DFT results

Mo_Y in trigonal yttrium oxyfluoride was studied in r²SCAN with HSE06 band edges, where its maximum stable charge state equals 3 e.
Au_i in hexagonal lanthanum oxide [P-3m1] was studied in r²SCAN with HSE06 band edges (remark: a further charge may be stable; a lower state may be missing), where its maximum stable charge state equals 3 e and its lower end of the stable charge-state range equals -1 e.
P_Ge in alpha-quartz germanium dioxide [P3121] was studied in DD-RSH-CAM (remark: a lower state may be missing; a further charge may be stable; this method missed its lab check), where its maximum stable charge state equals 1 e and its lower end of the stable charge-state range equals -1 e.
In at the Ge site of monolayer GeSe in its puckered, phosphorene-type phase (free-standing) was studied in dielectric-dependent range-separated hybrid r²SCAN, where its highest stable charge state equals 1 e and its lowest accessible stable charge state q equals -1 e.
Within r²SCAN with HSE06 band edges, Ti_In in ordered In0.125Al0.875N [Cm] (an ordered alloy) (remark: a further charge may be stable; this method missed its lab check) is found to have a maximum stable charge state of 1 e and a lower end of the stable charge-state range of 0.00 e.
Al on Zr's site in HfZrO4 [P-1] (an ordered alloy) was studied in hybrid DFT (HSE06) (remark: not checked against measurements), where its maximum stable charge state equals 1 e and its lower end of the stable charge-state range equals -1 e.
Sb on Te's site in ZnTe [F-43m] was studied in DD-RSH-CAM (remark: a lower state may be missing; a charge may not be stable; a further charge may be stable; this method missed its lab check), where its maximum stable charge state equals 1 e.
Interstitial P in ferroelectric LiTaO3 [R3c] was studied in hybrid DFT (HSE06) (remark: a lower state may be missing; this method missed its lab check), where its maximum stable charge state equals 5 e and its lower end of the stable charge-state range equals -3 e.